Calculated properties

| compound | system | method | remark | result |
|---|---|---|---|---|
| methylated amorphous SiO2 as a model for SiOCH, with 2.8 Si–CH3 nm⁻² and 1.4 OH nm⁻² | tricarbonyl(trimethylenemethane)ruthenium adsorbed on a full inhibitor layer of (dimethylamino)trimethylsilane (bound by SiMe3(NMe2) + H* → SiC3H9* + C2H7N; 0.7 per nm²), 1.45 nm² cell, gas at 10 Pa | transition-state theory on ωB97M-V//r2SCAN+rVV10 | not checked against measurements; one patch of a glass that a learned potential made; the slab may have a lower form; with estimated vibrations | log10 θ_eq of the intact molecule at 250 °C, neglecting reactions -8.9 |
| bare Ru(0001) surface | HfCl4 adsorbed on a full inhibitor layer of benzenethiol (bound by PhSH → C6H5* + S* + ½ H2; 1.9 per nm²), less one molecule per cell,, 1.57 nm² cell, gas at 10 Pa | transition-state theory on optB88-vdW//r2SCAN+rVV10 | not checked against measurements; with estimated vibrations | log10 θ_eq of the intact molecule at 250 °C, neglecting reactions 0.0 |
| a-Ta2O5 with a surface OH coverage of 4.7 per nm² | trichloro(cyclopentadienyl)hafnium adsorbed, 1.27 nm² cell, gas at 10 Pa | transition-state theory on HSE06-D3(BJ)//r2SCAN+rVV10 | not checked against measurements; includes a surface proton's move; one patch of a glass that a learned potential made; the slab has a lower form | log10 θ_eq of the intact molecule at 250 °C, neglecting reactions 0.0 |
| bare Cu(111) surface | HfCl4 adsorbed on a full inhibitor layer of pivalic acid (bound by tBuCOOH → C5H9O2* + ½ H2; 3.4 per nm²), less one molecule per cell,, 1.48 nm² cell, gas at 10 Pa | transition-state theory on r2SCAN+rVV10 | not checked against measurements; the inhibitors move aside, over an unknown barrier; with estimated vibrations | log10 θ_eq of the intact molecule at 250 °C, neglecting reactions 0.0 |
| bare W(110) surface | MoCl5 adsorbed on a full inhibitor layer of (dimethylamino)trimethylsilane (bound by SiMe3(NMe2) → SiC5H14N* + ½ H2; 2.0 per nm²), less one molecule per cell,, 1.48 nm² cell, gas at 10 Pa | transition-state theory on r2SCAN+rVV10 | not checked against measurements; with estimated vibrations | log10 θ_eq of the intact molecule at 400 °C, neglecting reactions 0.0 |
| a-Si3N4 with 4.3 NH2/nm² and 4.3 NH/nm² | tricarbonyl(trimethylenemethane)ruthenium adsorbed on a full inhibitor layer of 2,2,6,6-tetramethyl-3,5-heptanedione (enol) (bound by Hthd + NH2* → C11H19O2* + NH3; 1.7 per nm²), 1.16 nm² cell, gas at 10 Pa | transition-state theory on r2SCAN+rVV10 | not checked against measurements; one patch of a glass that a learned potential made; the slab has a lower form; with estimated vibrations | log10 θ_eq of the intact molecule at 250 °C, neglecting reactions -9.4 |
| pristine (100) surface of TiN | MoOCl4 adsorbed on a full inhibitor layer of acetylacetone (enol) (bound by Hacac → C5H7O2* + ½ H2; 3.4 per nm²), less one molecule per cell,, 1.78 nm² cell, gas at 10 Pa | transition-state theory on optB88-vdW//r2SCAN+rVV10 | not checked against measurements; its electronic state is in doubt; with estimated vibrations | log10 θ_eq of the intact molecule at 400 °C, neglecting reactions 0.0 |
| bare Mo(110) | MoO2Br2 adsorbed, 1.12 nm² cell, gas at 10 Pa | transition-state theory on rev-vdW-DF2//r2SCAN+rVV10 | this method missed its lab check on desorption; the adsorbed molecule has a nearly broken bond | log10 θ_eq of the intact molecule at 250 °C, neglecting reactions 0.0 |
| AlN(0001), with NH2 on three in four of the top Al atoms and NH3 on the rest | MoO2Cl2 adsorbed, 1.00 nm² cell, gas at 10 Pa | transition-state theory on rev-vdW-DF2//r2SCAN+rVV10 | not checked against measurements; includes a surface proton's move; the polar slab has an unscreened field | log10 θ_eq of the intact molecule at 250 °C, neglecting reactions -9.7 |
| amorphous Al2O3 with 7.2 OH per nm² | (3-aminopropyl)triethoxysilane adsorbed, 1.11 nm² cell, gas at 10 Pa | transition-state theory on optB88-vdW//r2SCAN+rVV10 | not checked against measurements; crowded by its periodic images; one patch of a glass that a learned potential made; the slab has a lower form | log10 θ_eq of the intact molecule at 250 °C, neglecting reactions 0.0 |
| a-HfO2 with a surface OH coverage of 6.7 per nm² | MoO2Cl2 adsorbed on a full inhibitor layer of aniline (bound by aniline + OH* → C6H6N* + H2O; 4.2 per nm²), 1.19 nm² cell, gas at 10 Pa | transition-state theory on HSE06-D3(BJ)//r2SCAN+rVV10 | not checked against measurements; one patch of a glass that a learned potential made; with estimated vibrations | log10 θ_eq of the intact molecule at 400 °C, neglecting reactions -9.0 |
| hydroxylated monoclinic ZrO2(-111) with 4.5 bridging OH nm⁻² | HfCl4 adsorbed on a full inhibitor layer of trimethoxy(propyl)silane (bound by Si(nPr)(OMe)3 + H* → SiC5H13O2* + CH4O; 2.3 per nm²), 1.33 nm² cell, gas at 10 Pa | transition-state theory on optB88-vdW//r2SCAN+rVV10 | not checked against measurements; with estimated vibrations | log10 θ_eq of the intact molecule at 250 °C, neglecting reactions -9.1 |